r2SCAN+rVV10 run on a-Te0.38Ge0.34As0.28 (remark: a learned potential made the glass) finished: mass density = 5.248 g/cm3, modulus of elasticity in tension = 29.379 GPa, average CN = 2.983, mean bond length = 2.582 Å, formation energy per atom = 0.073 eV per atom
r2SCAN+rVV10 run on amorphous Si55Y40B5 oxide (remark: a learned potential made the glass) finished: mass density = 3.54 g/cm3
r2SCAN+rVV10 run on a-Ti0.56Ta0.25Bi0.19O2.03 (remark: a learned potential made the glass) finished: mass density = 6.06 g/cm3
r2SCAN+rVV10 run on amorphous silicon aluminum zirconium oxynitride (Al/(Si+Al+Zr) = 0.3, Zr/(Si+Al+Zr) = 0.12, N/(N+O) = 0.35) (remark: a learned potential made the glass) finished: mass density = 3.24 g/cm3
a learned potential run on a-Se0.342S0.268Sb0.23Si0.09Ge0.07 finished: mass density = 3.921 g/cm3, total atomic number density = 33.166 atoms/nm³, mean coordination number (MCN) = 2.619
r2SCAN+rVV10 run on a-Al0.87Ti0.13O1.57 (remark: a learned potential made the glass) finished: mass density = 3.26 g/cm3
a learned potential run on amorphous silicon aluminum yttrium oxynitride (Al/(Si+Al+Y) = 0.34, Y/(Si+Al+Y) = 0.21, N/(N+O) = 0.12) finished: mass density = 3.234 g/cm3, total atomic number density = 77.386 atoms/nm³, coordination number averaged over all cations = 4.624
r2SCAN+rVV10 run on amorphous silicon zirconium oxynitride (Zr/(Si+Zr) = 0.1, N/(N+O) = 0.76) (remark: a learned potential made the glass) finished: mass density = 3.26 g/cm3
r2SCAN+rVV10 run on amorphous silicon aluminum boron oxynitride (Al/(Si+Al+B) = 0.25, B/(Si+Al+B) = 0.1, N/(N+O) = 0.5) (remark: a learned potential made the glass) finished: mass density = 2.819 g/cm3, modulus of elasticity in tension = 161.668 GPa, average number of nearest neighbors per cation = 3.976, mean bond length = 1.717 Å, formation energy per atom = -1.953 eV per atom
r2SCAN+rVV10 run on amorphous Si59Ba28Mg13 oxide (remark: a learned potential made the glass) finished: mass density = 3.57 g/cm3
r2SCAN+rVV10 run on a-Hf0.76Ge0.24Ox (remark: a learned potential made the glass) finished: mass density = 7.956 g/cm3, modulus of elasticity in tension = 123.515 GPa, average number of nearest neighbors per cation = 5.839, mean bond length = 2.050 Å, formation energy per atom = -3.225 eV per atom
r2SCAN+rVV10 run on amorphous Sb15Se75Te10 (remark: a learned potential made the glass) finished: mass density = 4.82 g/cm3
r2SCAN+rVV10 run on a-Al0.63Y0.37O1.5 (remark: a learned potential made the glass) finished: mass density = 4.012 g/cm3, modulus of elasticity in tension = 129.119 GPa, average number of nearest neighbors per cation = 5.133, mean bond length = 2.020 Å, formation energy per atom = -3.475 eV per atom
r2SCAN+rVV10 run on a-Y0.55Al0.38Hf0.07O1.53 (remark: a learned potential made the glass) finished: mass density = 4.909 g/cm3, modulus of elasticity in tension = 129.335 GPa, average number of nearest neighbors per cation = 5.643, mean bond length = 2.140 Å, formation energy per atom = -3.630 eV per atom
r2SCAN+rVV10 run on a-Ti0.43La0.31Ta0.21Nb0.05O1.98 (remark: a learned potential made the glass) finished: mass density = 5.823 g/cm3, modulus of elasticity in tension = 98.884 GPa, average number of nearest neighbors per cation = 6.319, mean bond length = 2.164 Å, formation energy per atom = -3.413 eV per atom
r2SCAN+rVV10 run on amorphous As15In9Se76 (remark: a learned potential made the glass) finished: mass density = 4.636 g/cm3, modulus of elasticity in tension = 17.601 GPa, average CN = 2.513, mean bond length = 2.492 Å, formation energy per atom = -0.083 eV per atom
r2SCAN+rVV10 run on amorphous Ta87Hf7Ti6 oxide (remark: a learned potential made the glass) finished: mass density = 7.476 g/cm3, modulus of elasticity in tension = 101.439 GPa, average number of nearest neighbors per cation = 5.659, mean bond length = 1.963 Å, formation energy per atom = -3.078 eV per atom
r2SCAN+rVV10 run on a-Al0.53Si0.28Li0.11Sr0.08O1.49 (remark: a learned potential made the glass) finished: mass density = 2.85 g/cm3
a learned potential run on a-Si0.53Sr0.42La0.05O1.56 finished: mass density = 3.586 g/cm3, total atomic number density = 66.040 atoms/nm³, coordination number averaged over all cations = 5.385
r2SCAN run on Co0.74Mo0.13Sc0.13 metallic glass (remark: a learned potential made the glass) finished: mass density = 7.99 g/cm3
r2SCAN+rVV10 run on amorphous silicon calcium oxynitride (Ca/(Si+Ca) = 0.46, N/(N+O) = 0.1) (remark: a learned potential made the glass) finished: mass density = 2.855 g/cm3, modulus of elasticity in tension = 76.715 GPa, average number of nearest neighbors per cation = 4.939, mean bond length = 2.068 Å, formation energy per atom = -2.996 eV per atom
r2SCAN+rVV10 run on a-Ta0.72W0.28O2.64 (remark: a learned potential made the glass) finished: mass density = 6.759 g/cm3, modulus of elasticity in tension = 68.717 GPa, average number of nearest neighbors per cation = 5.485, mean bond length = 1.925 Å, formation energy per atom = -2.767 eV per atom
r2SCAN+rVV10 run on amorphous Si59Al41 oxynitride with 59% N (remark: a learned potential made the glass) finished: mass density = 3.00 g/cm3